Simulation summary

Compound, Symmetry, Method, Hole eff. mass (12° from [101]) [mₑ], Hole eff. mass (12° from [110]) [mₑ]
MnNb₃P₆O₂₄, P1, r2SCAN+U, 4.2, 5.2